First-principles data

With r2SCAN, we obtain for BaSrSbVO6 (Pm) an electronic density of states near the Fermi level (within about 0.4 eV) of 0.107 states/eV per atom, a spin polarization ratio near the Fermi energy of 60.67 % and a largest on-site spin moment of 0.461 μB. With PBEsol, we obtain for a (11-20)-oriented B2NP surface (R3m) (4.3 Å film) a surface energy per unit area of 1.12 J m-2. With PBEsol, we obtain for the point defect Si(As) (site 3 of 5) in ordered In0.8Al0.2As (R3m) (6.67% Si) a unit-cell edge length a of 4.239 Å, a unit-cell parameter c of 52.02 Å, a mean dopant–neighbour distance over the 4 closest atoms of 2.552 Å and a relative change in volume per atom of -0.449 %. Calculations on TaSnS2Se2 (Pm) with vdW-DF2 yield an electronic density of states near the Fermi level (within about 0.4 eV) of 0.337 states/eV per atom. With PET-OMAD-S (machine-learned potential), we obtain for the point defect In(Zn) (next to 4 S) in ordered ZnS0.5Se0.5 (P-4m2) (1 in 16) a substitutional energy of 1.10 eV. With r2SCAN+D3(BJ)-ATM, we obtain for a two-dimensional (2D) nanosheet of ordered ZrSSe0.5Te0.5 (Pm) (1 layer) a cleaving energy of 0.26 J m-2. Calculations on the (100) surface of Sr2HfZrO6 (I4/m) (11.5 Å film) with r2SCAN yield an ionization potential of 6.22 eV. Calculations on ordered AlAs0.5Sb0.5 (R3m) with PBEsol yield a S-wave velocity of the polycrystalline material of 2.869 km s⁻¹ and a Debye temperature derived from elastic moduli of 320.7 K. Calculations on a (0001)-oriented slab of Si3N4 (about 7 Å thick, with Sb for the outermost N) with LDA yield an ionization potential of 5.48 eV. With PBE+D3(BJ), we obtain for a two-dimensional (2D) nanosheet of CdI2-type HfS2 (1 layer) a conduction band minimum below the vacuum level of 5.12 eV. Calculations on Ca2Mg2OF6 (Pmmn) with LDA (remark: doubtful: the cell and its end members may not have kept one structure) yield a ΔH_mix relative to Mg4OF6 (P42/nmc) and Ca4OF6 (P42/nmc) of 41.49 meV per atom. With PBE, we obtain for a (111) film of MgCd3 (about 10 Å thick) an electronic density of states near the Fermi level (within about 0.2 eV) of 0.447 states/eV per atom. Calculations on HfPI (P3m1) with HSEsol yield a computed electronic band gap of 2.15 eV. With PW91, we obtain for a neutral Zn vacancy in rock-salt ZnO (Fm-3m) (32-atom cell) a total spin moment per cell of 2 μB and a largest on-site spin moment of 0.142 μB. Calculations on the point defect V(O)⁰ (site 2 of 3) in MgSn5O6 (Cm) (36-atom cell) with HSE06+D3(BJ)-ATM yield a computed maximum bandgap in the neighbourhood of the Fermi energy of 0.545 eV and a computed HOMO-LUMO gap of 0.545 eV. With LDA, we obtain for the point defect Sb(Se) (next to 3 Nb) in NbMoSe4 (P-6m2) (1 in 16) (remark: doubtful: it includes the strain energy of another functional's geometry) a substitutional energy of 1.80 eV. With PBE0@PBE, we obtain for a (110)-oriented zincblende Si0.5Ge0.5 surface (11.9 Å film, hydrogen-capped) a conduction band minimum below the vacuum level of 2.88 eV. With PET-OMAD-S+D3(BJ) (machine-learned potential), we obtain for a (11-20)-oriented ordered Ga0.5Al0.5N surface (P3m1) (4.8 Å film) a surface energy per unit area of 2.57 J m-2. With PET-OMat-S (machine-learned potential), we obtain for ordered TaW1.5Mo0.5 (Cmm2) a B0 of 247 GPa. Calculations on TiSi3O8 (Immm) with r2SCAN+rVV10 yield a computed maximum bandgap in the neighbourhood of the Fermi energy of 2.240 eV and a computed HOMO-LUMO gap of 2.240 eV. With PBEsol, we obtain for a two-dimensional (2D) nanosheet of ordered AlTe0.25Se0.25S0.5 a computed electronic band gap of 1.34 eV. With HSE06@PBE, we obtain for the point defect Te(Se)⁰ (next to 1 Bi and 2 Sb) in a sheet of ordered BiSbSe1.5Te1.5 (20-atom cell) a computed maximum bandgap in the neighbourhood of the Fermi energy of 1.142 eV and a computed HOMO-LUMO gap of 1.142 eV. With PBE, we obtain for a (10-10)-oriented slab of Nb2C (about 8 Å thick, with Mo for the outermost Nb) an electronic density of states near the Fermi level (within about 0.2 eV) of 0.829 states/eV per atom. Calculations on the point defect Ta(Zr) in ZrVF6 (I4/mmm) (1 in 4) with PBE (remark: doubtful: it includes the strain energy of another functional's geometry) yield a substitutional energy of 3.78 eV.